Hf(OtBu)4 adsorbed on bare Cu2O(111), undissociated, 0.81 molecules/nm²
functional: r2SCAN+rVV10
shortest Hf(adsorbate)-O(surface) bond length: 2.07 angstrom
shortest O(adsorbate)-Cu(surface) bond length: 1.90 angstrom
maximum adsorption-induced Hf–O bond length change: 0.242 angstrom
maximum adsorption-induced C–O bond length change: 0.056 angstrom

HfBr4 adsorbed on TiN(111) with a full monolayer of O at the next N lattice sites and 1/3 ML H bonded to the O, undissociated, 1.08 molecules/nm²
functional: r2SCAN+rVV10
remark: an idealized termination
shortest Hf(adsorbate)-O(surface) bond length: 2.02 angstrom
O-H(surf)···Br hydrogen bond length (shortest, H···Br): 2.14 angstrom
maximum adsorption-induced Br–Hf bond length change: 0.140 angstrom

HfF4 adsorbed on bare RuO2(110), coverage 0.85 per nm², intact
functional: rev-vdW-DF2
shortest Hf(adsorbate)-O(surface) bond length: 2.24 angstrom

Hf(OMe)4 adsorbed on Mo(110), with half a layer of O in threefold hollows (2×1), undissociated, 0.89 molecules/nm²
functional: rev-vdW-DF2
shortest Hf(adsorbate)-O(surface) bond length: 2.22 angstrom

Hf(MeCp)2Me(OMe) adsorbed on Ru(0001), with a quarter layer of O in hcp hollows (2×2), undissociated, 0.57 molecules/nm²
functional: vdW-DF2
remark: at best metastable, as a reacted form is lower in r2SCAN+rVV10
shortest Hf(adsorbate)-O(surface) bond length: 2.31 angstrom

HfBr4 on low-cristobalite SiO2(101) with OSiMe3 and OH densities of 2.4 and 2.4 per nm², respectively, undissociated, 0.61 molecules/nm²
functional: r2SCAN+rVV10
remark: distant slab atoms move, so it may depend on the cell's size; one of several forms of this termination
shortest Hf(adsorbate)-O(surface) bond length: 2.29 angstrom
O-H(surf)···Br hydrogen bond length (shortest, H···Br): 2.46 angstrom
maximum adsorption-induced Br–Hf bond length change: 0.102 angstrom